Computed values

Crystal	Space group	System	Method	Remark	Computed band gap E_g [eV]	measured
hcp Ag	-	uniaxial strain ε = +1% along [0001]	DFT (LDA)	-	0.00	unstrained Ag (phase not stated): band gap = 0 eV (a metal, no gap)
Mg3Zn5O8	P3m1	+3% shear strain between [11-20] and [0001]	HSE06@PBE	-	3.13	-
InAlO₃	R3c	-	vdW-DF2	-	2.35	-
2H-WSe₂	-	+3% equibiaxial strain in (0001), other strain components zero	GW (G0W0 from PBE)	doubtful	1.05	WSe2 (P63/mmc): band gap = 1.2 eV (n-type)
monoclinic Na₂CO₃	-	biaxially strained by +2% in the (010) plane	revPBE	-	4.37	-
TaNbO5	Pmc21	-	HSE06@PBE	-	4.64	-
Sn₄SOSeTe	Pm	-	HSE06@PBE	-	0.47	-
InGaSc2N4	P-42m	-	GW (G0W0 from PBE)	-	2.34	-
AuTe₂I	Pmma	-2.4% strain along the [010] axis, no transverse cell relaxation	PBE+D3	-	0.00	-
TiSi	Cmmm	+2.25% biaxial strain in the (001) plane, other dimensions held	DFT-PBE	-	0.00	unstrained TiSi (Pnma): band gap = 0 eV (metallic, no gap)
spinel CuV₂S₄	-	under an applied pressure of 4.5 GPa	DFT-PBEsol	-	0.00	CuV2S4 (spinel, Fd-3m) at ambient pressure: band gap = 0 eV (a metal, no gap)
PbGe₃Se₄	Pm	biaxially strained by +1.5% in the (001) plane	GW (G0W0 from PBE)	-	1.06	-